{"formula": "amorphous InGaZnO4 of low density (4.75 g/cm³)", "case": "In atom (bonded to 3 O and 1 H; to 4 O without the defect; 1.77 Å from the defect) at an O vacancy holding one H (charge +1; as H on metal; the missing O was bonded to 1 In, 1 Ga and 1 Zn; nearest metals In at 2.0 Å, Zn at 2.0 Å, Ga at 3.4 Å, In at 3.6 Å and Zn at 4.1 Å)", "xc": "LAK on r²SCAN geometries", "remark": "such values missed their lab check, which had only other elements; a learned potential made the glass", "¹¹⁵In quadrupolar coupling constant C_Q [MHz]": 364}
{"formula": "amorphous In-Ga-O with In:Ga = 3:1", "case": "In atom (bonded to 5 O and 1 H; to 6 O without the defect; 1.99 Å from the defect) at an O vacancy holding one H (charge +1; as H on metal; the missing O was bonded to 2 In and 2 Ga; nearest metals Ga at 2.0 Å, In at 2.1 Å, Ga at 2.3 Å, In at 2.7 Å and Ga at 3.3 Å)", "xc": "LAK on r²SCAN geometries", "remark": "such values missed their lab check, which had only other elements; a learned potential made the glass", "¹¹⁵In quadrupolar coupling constant C_Q [MHz]": -168}
{"formula": "amorphous oxide with a metal composition of In:Ga:Zn = 4:1:1", "case": "In atom (bonded to 6 O; 3.75 Å from the defect) at an O vacancy holding one H (charge -1; as H on metal; the missing O was bonded to 3 In and 1 Zn; nearest metals Zn at 1.6 Å, In at 2.1 Å, In at 2.2 Å, In at 3.6 Å and In at 3.7 Å)", "xc": "r²SCAN", "remark": "such values missed their lab check, which had only other elements; a learned potential made the glass; it may ionize in a larger cell; metals trap two of the electrons, and in HSE06 such forms are almost never as stable as charge +1; includes a lasting rearrangement of the glass", "¹¹⁵In quadrupolar coupling constant C_Q [MHz]": 180, "asymmetry parameter of the nuclear quadrupole interaction": 0.64}
{"formula": "amorphous In-Zn-O with In:Zn = 1:1", "case": "In atom (bonded to 5 O and 1 H; to 5 O without the defect; 1.88 Å from the defect) at interstitial H (charge -1; as H on metal; nearest metals Zn at 1.7 Å, In at 1.9 Å, Zn at 2.5 Å, Zn at 3.2 Å and In at 3.3 Å)", "xc": "LAK on r²SCAN geometries", "remark": "such values missed their lab check, which had only other elements; a learned potential made the glass; usually not the lowest form at this charge", "¹¹⁵In quadrupolar coupling constant C_Q [MHz]": -225}
{"formula": "a-In2O3", "case": "In atom (bonded to 4 O at 2.04 to 2.14 Å), no defects, quench #3", "xc": "LAK on r²SCAN geometries", "remark": "such values missed their lab check, which had only other elements; a learned potential made the glass", "¹¹⁵In quadrupolar coupling constant C_Q [MHz]": -206}
{"formula": "amorphous In-Ga-Zn oxide (In:Ga:Zn = 3:1:2)", "case": "In atom (bonded to 5 O; 3.96 Å from the defect) at an O vacancy holding one H (charge +1; as H on metal; the missing O was bonded to 2 In, 1 Ga and 1 Zn; nearest metals In at 2.0 Å, In at 2.2 Å, Ga at 2.3 Å, Zn at 2.9 Å and Ga at 3.3 Å)", "xc": "LAK on r²SCAN geometries", "remark": "such values missed their lab check, which had only other elements; a learned potential made the glass", "¹¹⁵In quadrupolar coupling constant C_Q [MHz]": -235}
{"formula": "amorphous In-Ga-Zn oxide (In:Ga:Zn = 10:1:1)", "case": "In atom (bonded to 5 O at 2.03 to 2.19 Å), defect-free, quenched sample 3", "xc": "HSE06 on r²SCAN geometries", "remark": "such values missed their lab check, which had only other elements; a learned potential made the glass", "¹¹⁵In quadrupolar coupling constant C_Q [MHz]": 283}
{"formula": "amorphous In-Zn-O with In:Zn = 1:2", "case": "In atom (bonded to 4 O and 1 H; to 5 O without the defect; 1.93 Å from the defect) at an O vacancy holding one H (charge +1; as H on metal; the missing O was bonded to 4 In; nearest metals In at 1.9 Å, In at 2.2 Å, In at 2.5 Å, Zn at 2.9 Å and In at 2.9 Å)", "xc": "r²SCAN", "remark": "such values missed their lab check, which had only other elements; a learned potential made the glass", "¹¹⁵In quadrupolar coupling constant C_Q [MHz]": 280, "asymmetry parameter of the nuclear quadrupole interaction": 0.74}
{"formula": "amorphous oxide with a metal composition of In:Ga:Zn = 2:1:1", "case": "In atom (bonded to 5 O; 2.90 Å from the defect) at interstitial H (charge -1; as H on metal; nearest metals Ga at 1.5 Å, In at 2.3 Å, In at 2.9 Å, In at 3.1 Å and In at 3.3 Å)", "xc": "r²SCAN", "remark": "such values missed their lab check, which had only other elements; a learned potential made the glass; usually not the lowest form at this charge; includes a lasting rearrangement of the glass", "¹¹⁵In quadrupolar coupling constant C_Q [MHz]": 217, "asymmetry parameter of the nuclear quadrupole interaction": 0.52}
{"formula": "amorphous oxide with a metal composition of In:Ga:Zn = 2:3:1", "case": "In atom (bonded to 5 O; to 6 O without the defect; 2.33 Å from the defect) at an O vacancy (charge 0; the missing O was bonded to 2 In and 1 Ga; nearest metals In at 2.2 Å, In at 2.3 Å, Ga at 2.9 Å, In at 3.0 Å and Zn at 3.4 Å)", "xc": "HSE06 on r²SCAN geometries", "remark": "such values missed their lab check, which had only other elements; a learned potential made the glass; it may ionize in a larger cell; the sign means little, as η is near 1", "¹¹⁵In quadrupolar coupling constant C_Q [MHz]": 387}
{"formula": "amorphous oxide with a metal composition of In:Ga:Zn = 4:2:3", "case": "In atom (bonded to 6 O; to 7 O without the defect; 3.45 Å from the defect) at an O vacancy (charge 0; the missing O was bonded to 2 In and 2 Zn; nearest metals In at 2.1 Å, Zn at 2.1 Å, Zn at 2.6 Å, In at 3.2 Å and In at 3.5 Å)", "xc": "HSE06 on r²SCAN geometries", "remark": "such values missed their lab check, which had only other elements; a learned potential made the glass; it may ionize in a larger cell; includes a lasting rearrangement of the glass", "¹¹⁵In quadrupolar coupling constant C_Q [MHz]": 141}
{"formula": "amorphous In-Zn-O with In:Zn = 1:3", "case": "In atom (bonded to 5 O at 2.07 to 2.18 Å), no defects, quench #4", "xc": "HSE06 on r²SCAN geometries", "remark": "such values missed their lab check, which had only other elements; a learned potential made the glass", "¹¹⁵In quadrupolar coupling constant C_Q [MHz]": 300}